wurtzite aluminum nitride [#186], Pt dopant on an Al site (PtAl), net spin 1 μB at charge -2 and 0 μB at charge -3; HSE06 (remark: such energies were too low in their lab check); vertical emission energy if radiative (electron capture at charge -2) 0.37 eV; vertical photoionization energy (electron release from charge -3) 2.24 eV; vertical emission energy if radiative (hole capture at charge -3) 3.35 eV; vertical photoionization energy (hole release from charge -2) 5.23 eV
4H-silicon carbide, Al dopant on a C site (AlC), on the hexagonal site of C, net spin 1 μB at charge 0 and 0 μB at charge -1, in a metastable form at charge -1; DD-r2SCAN (remark: the same atoms are lower as another defect; such values missed their lab check); vertical emission energy if radiative (electron capture at charge 0) 1.11 eV; vertical photoionization energy (electron release from charge -1) 1.85 eV; vertical emission energy if radiative (hole capture at charge -1) 1.65 eV; vertical photoionization energy (hole release from charge 0) 2.39 eV
cubic Y2O3 [Ia-3], Sb on Y's site, on the Y site with 6 O neighbours at a mean 2.28 Å, net spin 1 μB at charge +1 and 0 μB at charge 0; HSE06 (remark: one charge is never the lowest (negative U); such energies were too low in their lab check); vertical emission energy if radiative (electron capture at charge +1) 1.59 eV; vertical photoionization energy (electron release from charge 0) 4.39 eV
C [Fd-3m], Al on C's site next to interstitial H, net spin 1 μB at charge -1 and 0 μB at charge -2; HSE06 (remark: the pair isn't bound at some charges; such energies were too low in their lab check); vertical emission energy if radiative (electron capture at charge -1) 0.17 eV; vertical photoionization energy (electron release from charge -2) 0.61 eV; vertical emission energy if radiative (hole capture at charge -2) 4.69 eV; vertical photoionization energy (hole release from charge -1) 5.13 eV
anatase (titanium dioxide), N dopant on an O site (NO), net spin 1 μB at charge 0 and 0 μB at charge -1; HSE06 (remark: one charge is never the lowest (negative U); the host also self-traps holes; such energies were too low in their lab check); vertical emission energy if radiative (hole capture at charge -1) 0.58 eV; vertical photoionization energy (hole release from charge 0) 2.88 eV
monoclinic hafnium oxide [#14], W–Si defect pair (WHf–SiHf), net spin 1 μB at charge +1 and 2 μB at charge 0, in a metastable form at charge +1; r²SCAN (remark: the host also self-traps holes; such energies were too low in their lab check); vertical emission energy if radiative (hole capture at charge 0) 1.85 eV; vertical photoionization energy (hole release from charge +1) 3.53 eV
α-gallium nitride, Be–Li defect pair (Be<sub>i</sub>–Li<sub>Ga</sub>), net spin 1 μB at charge +1 and 0 μB at charge 0; r²SCAN (remark: it has rearranged away from the named sites; the same atoms are lower as another defect; one charge would lose its carrier to a band; depends on the cell's size; such energies were too low in their lab check); vertical emission energy if radiative (electron capture at charge +1) 2.23 eV; vertical photoionization energy (hole release from charge +1) 0.14 eV
zinc-blende GaAs [F-43m], Zn on Ga's site next to a vacancy of As, net spin 0 μB at charge +2 and 1 μB at charge +1; HSE06 (remark: one charge is never the lowest (negative U); such energies were too low in their lab check); vertical emission energy if radiative (electron capture at charge +2) 0.46 eV; vertical photoionization energy (hole release from charge +2) 0.89 eV
HfZrO<sub>4</sub> (HZO) [#7], H–vacancy defect pair (H<sub>i</sub>–Vac<sub>O</sub>), on the O site with 2 Hf + 1 Zr neighbours at a mean 2.11 Å, net spin 0 μB at charge +3 and 1 μB at charge +2; HSE06 (remark: one charge is never the lowest (negative U); the pair isn't bound at some charges; such energies were too low in their lab check); vertical emission energy if radiative (electron capture at charge +3) 0.72 eV; vertical photoionization energy (electron release from charge +2) 3.08 eV
cubic ZnTe (zinc telluride) [#216], Zn vacancy defect (VZn), net spin 0 μB at charge 0 and 1 μB at charge -1; r²SCAN (remark: the spin is unsure; one charge would lose its carrier to a band; such energies were too low in their lab check); vertical emission energy if radiative (electron capture at charge 0) 0.44 eV; vertical photoionization energy (hole release from charge 0) 1.36 eV
diamond cubic silicon [#227], Bi–Au defect pair (BiSi–AuSi), net spin 3 μB at charge +1 and 2 μB at charge 0, in a metastable form at charge 0; DD-r2SCAN (remark: the spin is unsure; such values missed their lab check); vertical emission energy if radiative (electron capture at charge +1) 0.82 eV; vertical photoionization energy (electron release from charge 0) 1.00 eV; vertical emission energy if radiative (hole capture at charge 0) 0.15 eV; vertical photoionization energy (hole release from charge +1) 0.33 eV
hexagonal La2O3 [P-3m1], Ge on La's site, net spin 1 μB at charge 0 and 0 μB at charge -1, in a metastable form at charge 0; HISS (remark: one charge is never the lowest (negative U); the host also self-traps holes; such values missed their lab check); vertical emission energy if radiative (hole capture at charge -1) 1.60 eV; vertical photoionization energy (hole release from charge 0) 4.42 eV
monoclinic InGaZnO<sub>4</sub> (IGZO) [#10], vacancy–W defect pair (VGa–WIn), with its cations ordered, on the In site with 6 O neighbours at a mean 2.19 Å, net spin 2 μB at charge +2 and 1 μB at charge +1; HISS (remark: such values missed their lab check); vertical emission energy if radiative (electron capture at charge +2) 1.36 eV; vertical photoionization energy (electron release from charge +1) 3.98 eV; vertical emission energy if radiative (hole capture at charge +1) 0.07 eV; vertical photoionization energy (hole release from charge +2) 2.68 eV
beta-Ga2O3 [C2/m], Li on Ga's site next to interstitial H, on the Ga site with 4 O neighbours at a mean 1.84 Å, net spin 1 μB at charge 0 and 0 μB at charge -1; HSE06 (remark: such energies were too low in their lab check); vertical emission energy if radiative (electron capture at charge 0) 1.50 eV; vertical photoionization energy (electron release from charge -1) 3.91 eV
beta-silicon nitride, vacancy–C defect pair (VN–CN), on the N site with 3 Si neighbours at a mean 1.73 Å and the N site with 3 Si neighbours at a mean 1.74 Å, net spin 1 μB at charge -1 and 0 μB at charge -2, in a metastable form at charge -2; HISS (remark: the pair isn't bound at some charges; such values missed their lab check); vertical emission energy if radiative (electron capture at charge -1) 0.93 eV; vertical photoionization energy (electron release from charge -2) 3.37 eV; vertical emission energy if radiative (hole capture at charge -2) 3.25 eV; vertical photoionization energy (hole release from charge -1) 5.69 eV
sapphire (alumina), Ge dopant on an Al site (GeAl), net spin 1 μB at charge 0 and 0 μB at charge -1; HSE06 (remark: one charge is never the lowest (negative U); such energies were too low in their lab check); vertical emission energy if radiative (electron capture at charge 0) 1.08 eV; vertical photoionization energy (electron release from charge -1) 4.51 eV; vertical emission energy if radiative (hole capture at charge -1) 3.60 eV; vertical photoionization energy (hole release from charge 0) 7.04 eV